Simulation summary

TM gives YMnFeGe$_2$ (space group I$\bar{4}$m2, No. 119) a DOS within ~0.4 eV of E$_F$ of 0.609 states/eV per atom, an electron spin polarization in an energy window around E$_F$ of 10.71 % and a max. atomic spin moment m$_s$ of 2.730 Bohr magnetons.

PET-OMAD-S+D3(BJ) (machine-learned potential) predicts that TiGeO$_4$ (space group I$\bar{4}$m2, No. 119) ((001)-plane biaxial strain: -2.4%) has a lattice thermal conductivity at room temperature, averaged over x, y and z of 15.16 W/(m·K), a basal-plane (⊥ c) lattice thermal conductivity at room temperature of 17.97 W/(m·K), a κ$_L$,c(300 K) of 9.536 W/(m·K) and an average κ$_L$ at room temperature (isotopically pure) of 15.31 W/(m·K).

HSE06+D3 gives CO$_2$ (space group P4$_2$/mnm, No. 136) (under 2 GPa) (remark: doubtful: two programs disagree under rVV10) a relative volume variation of -14.83 %.

r²SCAN+SOC predicts that Mg$_4$IrCu (space group I422, No. 97) (under 2.5 GPa) has a DOS within ~0.2 eV of E$_F$ of 0.203 states/eV per atom.

GGA-PBEsol gives ordered Si$_{0.5}$Ge$_{0.5}$ (space group P$\bar{4}$m2, No. 115) (+2% [100] uniaxial strain) a strain-induced change in total energy of 3.675 meV atom⁻¹ and a uniaxial stress (tension positive) of 2.734 GPa.

HSE predicts that Hf2Mo (space group I4/mmm) has a formation energy per atom of 0.04 eV atom⁻¹.

GGA-PBEsol gives chalcopyrite CuGaSe2 (space group I-42d) (+1.5% biaxial strain in the (110) plane) a strain-induced change in total energy of 3.870 meV atom⁻¹ and an average in-plane stress (σ$_{xx}$ + σ$_{yy}$)/2 (tensile > 0) of 1.901 GPa.

HSE predicts that Ti$_2$CuGe (space group P4/mmm, No. 123) ((001)-plane biaxial strain: +1%) has a DOS within ~0.2 eV of E$_F$ of 0.689 states/eV per atom, a ⟨v$_F$⟩ of 3.325 10⁵ m/s, a strain-induced change in total energy of 1.670 meV atom⁻¹ and an average in-plane stress (σ$_{xx}$ + σ$_{yy}$)/2 (tensile > 0) of 1.613 GPa.

r²SCAN+D3(BJ) gives TiGeSi2O8 (space group Immm) a computed minimum direct band gap of 2.163 eV.

mBEEF gives rhombohedral Al$_4$C$_3$ (+1.12% [1$\bar{1}$00]/[0001] shear strain) a computed band-gap energy of 1.78 eV. When unstrained Al4C3 (R-3m) is measured, the band gap is 3.0 eV (approximate value).

RPA@PBEsol gives Co$_2$NiAl$_3$ (space group P4/mmm, No. 123) (remark: doubtful: it includes the strain energy of another functional's geometry) a formation energy per atom of -0.51 eV atom⁻¹.

PET-OMAD-S (machine-learned potential) predicts that Al$_2$Ir (space group P4/mmm, No. 123) has a V/N of 16.9 Å3/atom.

LDA (VWN) gives TiPtHg (space group P4/nmm) (+1.2% shear strain between [100] and [001]) a DOS within ~0.2 eV of E$_F$ of 0.933 states/eV per atom.

DD-PBE0 predicts that MgNbVO$_2$F$_8$ (space group Cm, No. 8) (+3.6% strain along the [100] axis, no transverse cell relaxation) has a computed band-gap energy of 7.74 eV.

GGA-PBEsol predicts that Y2ZrInO (space group P4/mmm) has a DOS within ~0.2 eV of E$_F$ of 0.645 states/eV per atom, a shear modulus (VRH average) of 51.55 GPa, a Hill Young's modulus E$_H$ of 132.4 GPa, a single-crystal elastic constant C11 of 166.6 GPa, a single-crystal elastic constant C12 of 45.14 GPa and a single-crystal elastic constant C13 of 74.59 GPa.

HSE gives ordered In$_{0.5}$Al$_{0.5}$Sb (space group P$\bar{4}$m2, No. 115) ((001)-plane biaxial strain: +0.8%) a computed minimum direct band gap of 1.119 eV, a strain-induced change in total energy of 0.972 meV atom⁻¹ and an average in-plane stress (σ$_{xx}$ + σ$_{yy}$)/2 (tensile > 0) of 0.602 GPa.